We ran HISS on a Si dangling bond back-bonded to three Si atoms near the Al2O3/Si(001) interface (0.5 Å into the Si from interface 2, the lower (001) face of Si against Al2O3, total charge 0, reaction: Si-H + H′2 → Si-H′ + HH′) (remark: one path at one site in one model; the same calculation in HSE06 missed its lab check) and found that its Ea,fwd is 2.79 eV, its reverse barrier is 2.70 eV and its reaction energy, ΔE is 0.09 eV.

When an O₂Ge≡Ge• centre near the GeO2/Ge(001) interface, model 2 (1.1 Å into the amorphous GeO2 from interface 1, total charge 0, reaction: Ge• + HCl → Ge-Cl + H) is calculated with r²SCAN+rVV10 (remark: one path at one site in one model; the released atom ends up bonded, not free; may include a change elsewhere in the stack; the start is hardly a minimum; not checked against measurements), the Ea,fwd is 0.01 eV.

When an ordinary N atom close to the interface between Si3N4 and the underlying Si(001) (2.0 Å into the amorphous Si3N4 from interface 2, total charge +1, reaction: H in a bond of the channel → H on the interface's N) is calculated with HSE (remark: one path at one site in one model; not checked against measurements), the Ea,fwd is 2.08 eV, the reverse barrier is 1.89 eV and the reaction energy, ΔE is 0.19 eV.

When a Si dangling bond (backed by three Si, a centre of the Pb family) near the interface of SiO2 on Si0.75Ge0.25(110) strained to Si (0.9 Å into the Si0.75Ge0.25 from interface 1, total charge 0, reaction: Si-H + H′2 → Si-H′ + HH′) is calculated with r²SCAN+rVV10 (remark: one path at one site in one model; the same calculation in HSE06 missed its lab check), the Ea,fwd is 2.61 eV, the reverse barrier is 2.59 eV and the reaction energy, ΔE is 0.02 eV.

We ran RPBE on a Ga dangling bond (backed by three N) near the interface of SiO2 on the polar faces of Al0.25Ga0.75N (0.6 Å into the Al0.25Ga0.75N from interface 1, the metal face, (0001), of Al0.25Ga0.75N against SiO2, total charge 0, reaction: among the atoms of Ga-H + HF, a step that breaks Ga-H and F-H and forms Al-F and H-H) (remark: one path at one site in one model; a more direct path may be much lower; an end point may not be fully relaxed; the path dips below its start; not checked against measurements) and found that its Ea,fwd is 0.10 eV.

We ran HISS on Si dangling bond with N_3 backbonding near the interface of SiO2 on Si3N4 (6.8 Å into the amorphous Si3N4 from interface 1, total charge 0, reaction: Si-H → bare Si + H on a nearby anion) (remark: one path at one site in one model; not checked against measurements) and found that its Ea,fwd is 2.83 eV, its reverse barrier is 0.79 eV and its reaction energy, ΔE is 2.04 eV.

When a dangling bond on an O atom bonded to two Hf, near the interface between amorphous HfO2 and 1L WS2 (1.2 Å into the amorphous HfO2 from interface 1, total charge 0, reaction: O-H + H′2 → O-H′ + HH′) is calculated with r²SCAN+rVV10 (remark: one path at one site in one model; not checked against measurements), the Ea,fwd is 1.30 eV, the reverse barrier is 1.30 eV and the reaction energy, ΔE is 0.00 eV.

When V_O near the m-HfO2(001)/a-SiO2 interface (6.0 Å into the amorphous SiO2 from interface 1, total charge 0, reaction: Si-Si + NH3 → Si-NH2 + H-Si) is calculated with HSE (remark: one path at one site in one model; not checked against measurements), the Ea,fwd is 1.97 eV, the reverse barrier is 2.18 eV and the reaction energy, ΔE is -0.21 eV.

We ran r²SCAN+rVV10 on an O vacancy near the interface of amorphous SiO2 on monolayer MoS2 (4.5 Å into the amorphous SiO2 from interface 1, total charge 0, reaction: Si-Si + H2O → Si-OH + H-Si) (remark: one path at one site in one model; may include a change elsewhere in the stack; the reactants have a lower arrangement; not checked against measurements) and found that its Ea,fwd is 2.06 eV.

When a regular Al-O bond near the interface of Al2O3 on GaN(0001) (1.1 Å into the amorphous Al2O3 from interface 2, the N face, (000-1), of GaN against Al2O3, total charge 0, reaction: among the atoms of Al-O + HF, a step that breaks Al-O and O-H and forms Al-O and O-H) is calculated with HISS (remark: one path at one site in one model; a more direct path may be much lower; not checked against measurements), the Ea,fwd is 2.60 eV and the reverse barrier is 2.17 eV.

When oxygen vacancy near the Al2SiO5/GaN(0001) interface (2.4 Å into the amorphous Al2SiO5 from interface 1, the Ga face, (0001), of GaN against Al2SiO5, total charge 0, reaction: Si-Si + H2 → Si-H + H-Si) is calculated with r²SCAN (remark: one path at one site in one model; the reactants have a lower arrangement; not checked against measurements), the Ea,fwd is 0.50 eV and the reaction energy, ΔE is -1.99 eV.

When an oxygen vacancy close to the interface between amorphous Al2O3 and (-201) β-Ga2O3 (0.8 Å into the β-Ga2O3 from interface 2, total charge +1, reaction: H in the O vacancy → the vacancy + H on a nearby anion) is calculated with r²SCAN (remark: one path at one site in one model; not checked against measurements), the Ea,fwd is 1.83 eV, the reverse barrier is 1.26 eV and the reaction energy, ΔE is 0.58 eV.

We ran HSE on an O vacancy near the interface of amorphous Hf0.5Zr0.5O2 on amorphous SiO2 (0.3 Å into the amorphous Hf0.5Zr0.5O2 from interface 1, total charge +2, reaction: H in the O vacancy + H on a nearby anion → the vacancy + H2) (remark: one path at one site in one model; may include a change elsewhere in the stack; not checked against measurements) and found that its Ea,fwd is 2.03 eV, its reverse barrier is 1.67 eV and its reaction energy, ΔE is 0.36 eV.

We ran HISS on near-interface oxygen vacancy in a-Al2O3/a-SiO2 (6.1 Å into the amorphous SiO2 from interface 1, total charge 0, reaction: among the atoms of Si-Si + a free H atom, a step that forms Si-H) (remark: one path at one site in one model; a more direct path may be much lower; not checked against measurements) and found that its Ea,fwd is 0.07 eV and its reverse barrier is 3.62 eV.

We ran HISS on a Ge dangling bond (backed by two Ge and one O) near the interface of HfO2 on Ge(001) (0.4 Å into the Ge from interface 2, the lower (001) face of Ge against HfO2, total charge 0, reaction: Ge-H + H′2 → Ge-H′ + HH′) (remark: one path at one site in one model; an end point may not be fully relaxed; more than one step, with one saddle converged; the path dips below its start; not checked against measurements) and found that its Ea,fwd is 0.68 eV.

When an N vacancy close to the Si3N4/Al0.25Ga0.75N interface for the two polar orientations of Al0.25Ga0.75N (5.0 Å into the amorphous Si3N4 from interface 1, the metal face, (0001), of Al0.25Ga0.75N against Si3N4, total charge +1, reaction: among the atoms of the N vacancy + H2, a step that breaks Si-N, Si-N and H-H and forms H-Si, N-Si, Si-H, Si-H and Si-N) is calculated with HISS (remark: one path at one site in one model; a more direct path may be much lower; the top is that of the reactants' approach, before the bond breaks; not checked against measurements), the Ea,fwd is 0.59 eV and the reverse barrier is 3.99 eV.